Q: What does r2SCAN with HSE06 band edges give for the Ca_Na defect in antiperovskite Na3OCl (growth conditions most conducive to defect formation) (remark: further charges may be stable)?
A: The energy of formation for net charge +1 with the electron chemical potential at the VBM is -1.65 eV and the energy of formation for net charge 0 with the electron chemical potential at the VBM is 1.90 eV.

Q: What does r2SCAN with HSE06 band edges give for W on Ga's site in ZnInGaO4 [R3m] (remark: further charges may be stable)?
A: The (+3/+2) triple donor level above the valence band is 2.15 eV and the (+3/+2) triple donor level below the conduction band is 0.86 eV.